Calculated properties

Cs₃Ag₂AcF₉ (space group P3̄m1) was studied in r2SCAN, where its saturation magnetization equals 0.038 T and its P(E_F) equals -100 %. K₂LiU₂S₆ (space group C2/m) was studied in r2SCAN+rVV10, where its saturation magnetization equals 0.12 T. Rb₂KCeF₆ (space group P2₁/c) was studied in r2SCAN+U, where its saturation magnetization equals 0.056 T. Within r2SCAN+U, NiFe(BO₃)₂ (space group R3̄) is found to have a saturation magnetization of 0.80 T and a P(E_F) of 100 %. SrRu2Zn2B (space group P4/mmm) was studied in r2SCAN, where its saturation magnetization equals 0.067 T and its P(E_F) equals -33 %. Zr₂RhAl₃ (space group P6₃/mmc) was studied in r2SCAN, where its saturation magnetization equals 0.24 T and its P(E_F) equals 3 %. Within r2SCAN, Y₄MgCu (space group F4̄3m) is found to have a saturation magnetization of 0.029 T and a P(E_F) of -14 %. Within r2SCAN, Ba₂AuN₂ (space group C2/c) is found to have a saturation magnetization of 0.030 T and a P(E_F) of -30 %. Within r2SCAN+rVV10, C14H28Cu2O20 (space group P-1) is found to have a saturation magnetization of 0.044 T. InCr₂S₄ (space group Fd3̄m) was studied in r2SCAN, where its saturation magnetization equals 0.57 T and its P(E_F) equals 77 %. BaMnVF₇ (space group C2/c) was studied in r2SCAN+U, where its saturation magnetization equals 0.61 T. Sr₄CrRe₂O₁₂ (space group R3̄m) was studied in r2SCAN+U, where its saturation magnetization equals 0.10 T and its P(E_F) equals -100 %. Within r2SCAN, ScFe2Pd9 (space group P4/mmm) is found to have a saturation magnetization of 0.58 T and a P(E_F) of -29 %. Co₂CrTi₃(PO₄)₆ (space group R3) was studied in r2SCAN+U, where its saturation magnetization equals 0.27 T. ScZrCuGa (space group F-43m) was studied in r2SCAN, where its saturation magnetization equals 0.16 T and its P(E_F) equals -37 %. Y₄Mg₃Ru (space group P4/mmm) was studied in r2SCAN, where its saturation magnetization equals 0.017 T and its P(E_F) equals 12 %. Rb₂EuGaSi₄O₁₂ (space group C2/c) was studied in r2SCAN, where its saturation magnetization equals 0.23 T. Within r2SCAN, Ca₉Ge₃N₂ (space group P3̄m1) is found to have a saturation magnetization of 0.033 T and a P(E_F) of 4 %. K₂AmCl₈ (space group C2/m) was studied in r2SCAN+rVV10, where its saturation magnetization equals 0.17 T. LaMn₄Am₃O₁₂ (space group Pm) was studied in r2SCAN+U, where its saturation magnetization equals 0.095 T and its P(E_F) equals 26 %. Within r2SCAN+U, La₃U₂O₁₀ (space group P1) is found to have a saturation magnetization of 0.055 T. Within r2SCAN, Ba₆IrF (space group R3̄) is found to have a saturation magnetization of 0.003 T. HgV2(P2O7)2 (space group P-1) was studied in r2SCAN+U, where its saturation magnetization equals 0.18 T. SrNiF₅ (space group P2₁2₁2₁) was studied in r2SCAN+U, where its saturation magnetization equals 0.13 T. Within r2SCAN, MgTi₂CrIr₂Al₂ (space group P4̄m2) is found to have a saturation magnetization of 0.10 T and a P(E_F) of 98 %. La₄CuTe₃ (space group Cmmm) was studied in r2SCAN+rVV10, where its saturation magnetization equals 0.042 T and its P(E_F) equals -26 %. Ba₇In₁₀ (space group R3̄m) was studied in r2SCAN, where its saturation magnetization equals 0.011 T and its P(E_F) equals 22 %. Sc₄HfCo₅ (space group P4/mmm) was studied in r2SCAN, where its saturation magnetization equals 0.13 T and its P(E_F) equals 33 %. Ag₆MnF₁₂ (space group R3̄) was studied in r2SCAN+U, where its saturation magnetization equals 0.042 T and its P(E_F) equals 100 %. LaHg₂ (space group P6/mmm) was studied in r2SCAN, where its saturation magnetization equals 0.034 T and its P(E_F) equals 24 %. Y₃Mg₄ (space group I4/mmm) was studied in r2SCAN, where its saturation magnetization equals 0.027 T and its P(E_F) equals -1 %. Within r2SCAN, NbMnCo₂ (space group Fm3̄m) is found to have a saturation magnetization of 1.33 T and a P(E_F) of 87 %.